Calculated properties

1. α-cristobalite SiO₂(101) surface with 4.9 single silanol groups per nm², band of the O-C stretch of CH2 bonded to C and O (the highest in wavenumber of 3 such; one mode per cell) at the reacting site after the step O-H* + Hf(OEt)4 → O-Hf(OEt)3* + EtOH, 1.6 nm² cell: r2SCAN+rVV10 (remark: not checked against measurements; the product may have lower forms) infrared intensity (per cell, field normal to the surface) 1.8 km/mol
2. (NH₂ + H)/Si(100)-(2×1) with one pair on every dimer and all pairs oriented alike along the row, band of the rock of NH2 bonded to Si (2 modes per cell) at the reacting site before the step N-H* + Hf(NEtMe)4 → N-Hf(NEtMe)3* + HNEtMe, 1.2 nm² cell: GGA-PBEsol (remark: not checked against measurements) infrared intensity (per cell, field normal to the surface) 0.1 km/mol